PBEsol gives the band of the bend of SiH bonded to three Si (2 modes per cell) at the reacting site after the step SiH3CH3(g) → SiH2CH3* + H* (at the two atoms of one dimer (bare Si and bare Si)) on bare Si(001)-2×1 (2.4 nm² cell) (remark: not checked against measurements; the product may have lower forms; rough, from few k-points) an in-plane infrared intensity Ix + Iy per cell of 510 km/mol. PBEsol predicts that the band of the Si-O stretch of OH bonded to Si (mixed with the motion of the slab's own bonds; 4 modes per cell) at the reacting site before the step O-H* + Hf(NEtMe)4 → O-Hf(NEtMe)3* + HNEtMe on amorphous SiO₂ surface model (OH coverage = 4.1 nm⁻²) (1.5 nm² cell) (remark: not checked against measurements; one small patch, and a learned potential made the glass) has an infrared band strength per cell for out-of-plane polarisation of 230 km/mol.